First-principles data

crystal; symmetry; system; theory; remark; result
tetragonal BaIr2O6; P4/m, tetragonal; -; r2SCAN; -; calculated E_gap 0.00 eV
KCu2Cl4F; P-1; -; r2SCAN; -; ΔHf -1.34 eV/atom
orthorhombic Mn3Cu4Te; Amm2, orthorhombic; -; r2SCAN; -; ΔHf 0.04 eV/atom
AlN; -; -; HSE06; -; net spin moment 0.00 Bohr magnetons per atom
cubic ZrMnSb; F-43m, cubic; -; r2SCAN; -; bulk modulus B 87 GPa
RbK2LiGe2Si2; Pmmn; (110) surface; r2SCAN; -; surface energy 0.24 J m-2
tetragonal Na3Cd4VS8; P-4, tetragonal; -; r2SCAN+rVV10; -; volume per atom 25.2 Å³/atom
trigonal YMnScGaO6; P31m, trigonal; -; r2SCAN; -; bulk modulus B 183 GPa
orthorhombic NiPd2(031) surface; Immm, orthorhombic; -; r2SCAN; -; surface energy 1.44 J m-2
trigonal Co4Sn5; P-3m1, trigonal; -; r2SCAN; the magnetic order is undecided; net spin moment 0.80 Bohr magnetons per atom
tetragonal TiRuO4; I41md, tetragonal; -; r2SCAN+U; -; bulk modulus B 248 GPa
orthorhombic In2RuO5; Pnma, orthorhombic; -; r2SCAN; -; "largest atom-resolved magnetic moment 0.77 Bohr magnetons; saturation magnetic polarisation Js 0.00 T; magnetic energy difference ΔE = E_other − EFM (lowest-energy other order) -83 meV per magnetic atom"
triclinic Sc3O5; P1, triclinic; -; r2SCAN; -; ΔHf -3.53 eV/atom
FeAl2B2; P4/mbm; -; r2SCAN; -; ΔHf -0.13 eV/atom
rhombohedral BeSi2Sb2; R-3m, rhombohedral; -; r2SCAN+rVV10; -; volume per atom 21.8 Å³/atom
rhombohedral Ni3GeO5; R-3m, rhombohedral; -; r2SCAN+U; -; calculated lowest direct bandgap 3.05 eV